| Crystal | Space group | Case | Method | Remark | Result |
|---|---|---|---|---|---|
| nickel monoaluminide | #221 | oxygen trapped by the aluminum vacancy | r²SCAN+rVV10 on rescaled r²SCAN geometries | not checked against measurements; the lone vacancy reconstructs, with one Ni atom moved from its own site to a site of Al | log10 of the vacancies per host atom needed to trap half of the O (100 °C) -21.1; log10 of the vacancies per host atom needed to trap half of the O (400 °C) -11.3; log10 of the vacancies per host atom needed to trap half of the O (800 °C) -6.8 |
| a free-standing (101) film of 7 cation layers cut from rutile (P42/mnm) SnO2 | - | bare | r²SCAN+rVV10 | not checked against measurements | mean bond length in cation layer 1 (counted from the surface, mean of both faces) 2.042 Å; mean bond length in cation layer 2 (counted from the surface, mean of both faces) 2.061 Å; mean bond length in cation layer 3 (counted from the surface, mean of both faces) 2.062 Å; mean bond length in cation layer 4 (counted from the surface, mean of both faces) 2.061 Å |